Simulation summary

Task: estimate the PBEsol on HSE06 geometries result for interstitial H (charge -1; 1.1 Å into the β-Ga2O3 from the interface; nearest its centre are H at 0.0 Å, Ga at 1.6 Å and Ga at 2.1 Å) in a stack of amorphous SiO<sub>2</sub> on (-201) β-Ga<sub>2</sub>O<sub>3</sub> (remark: atoms' shifts narrowly missed their lab check; one small model of the interface; includes a wider rearrangement of the stack; a lower structure may be missing).
Answer: defect-induced Ga 2p core-level binding-energy shift without final-state effects, for an individual atom 1.6 Å from the defect centre -0.72 eV, defect-induced Ga 2p core-level binding-energy shift without final-state effects, for an individual atom 2.1 Å from the defect centre -0.10 eV, defect-induced Ga 2p core-level binding-energy shift without final-state effects, for an individual atom 2.6 Å from the defect centre -0.50 eV, defect-induced O 1s core-level binding-energy shift without final-state effects, for an individual atom 2.6 Å from the defect centre -1.07 eV, initial-state contribution to the defect-induced O 1s binding-energy shift ΔE<sub>B</sub> of an individual atom 2.7 Å from the defect center (algebraically lower of 2 distinct shifts at that distance) -0.90 eV and initial-state contribution to the defect-induced O 1s binding-energy shift ΔE<sub>B</sub> of an individual atom 2.7 Å from the defect center (algebraically higher of 2 distinct shifts at that distance) -0.40 eV